First-principles data

LiInAs (space group P-3m1) was studied in r2SCAN meta-GGA, where its calculated energy gap equals 0.26 eV. α-FeC₂O₄·2H₂O was studied in r2SCAN+U+rVV10, where its second-order elastic constant C46 equals -1.4 GPa. Within r2SCAN+rVV10, Sr₆Bi₂AsI₃ (space group C2/m) is found to have a Bi-site Vzz of 12.8 ×10²¹ V/m², a (Vxx − Vyy)/Vzz at the Bi site of 0.00, a magnitude of CQ(Bi) of 130 MHz, a highest pure quadrupole resonance frequency of bismuth of 21.7 MHz, an As-site Vzz of 3.89 ×10²¹ V/m² and a (Vxx − Vyy)/Vzz at the As site of 0.00. Pd6Pt5In (space group Cmmm) was studied in r2SCAN meta-GGA, where its Pd-4d N(EF) per eV per Pd atom equals 1.20, its Pt-5d N(EF) per eV per Pt atom equals 1.31, its In-5s N(EF) per eV per In atom equals 0.074 and its In-5p N(EF) per eV per In atom equals 0.15. RbLuMnTe₃ (space group Cmcm) was studied in r2SCAN+rVV10, where its electron effective mass along [100] equals 1.3 mₑ, its c-axis electron effective mass equals 1.3 mₑ and its electron m* (∥ b) equals 7.3 mₑ. Li₄Ge₃SiO₁₀ (space group P1) was studied in r2SCAN meta-GGA, where its energy spacing of the two uppermost valence bands equals 0.01 eV. Within r2SCAN meta-GGA, Sr₃Cu₁₁ (space group Immm) is found to have a ⟨V_Bader⟩(Sr) of 19.7 Å3 and a ⟨V_Bader⟩(Cu) of 17.6 Å3. Within r2SCAN+rVV10, LiBaNdS₃ (space group Pnma) is found to have an electron m* (∥ b) of 0.32 mₑ, a c-axis electron effective mass of 0.61 mₑ and an electron effective mass along [100] of 0.76 mₑ. Pt3Ga7 (space group Im-3m) was studied in r2SCAN meta-GGA, where its NN Pt–Ga separation equals 2.57 Å. Within r2SCAN+rVV10, K3SnBr6 (space group R-3) is found to have a ⟨q_Bader⟩(K) of 0.85 e, a ⟨q_Bader⟩(Sn) of 1.50 e and a ⟨q_Bader⟩(Br) of -0.68 e. Within r2SCAN meta-GGA, Hf₈Pd₃In (space group P4/mmm) is found to have a Re(ε) at 633 nm of -0.94 and an optical dielectric constant (imaginary part, 633 nm) of 27. YCoW₂O₈ (space group P2) was studied in r2SCAN+U, where its effective mass of holes in a direction inclined at 4° to [101] equals 18 mₑ and its hole effective mass along the b axis equals 20 mₑ.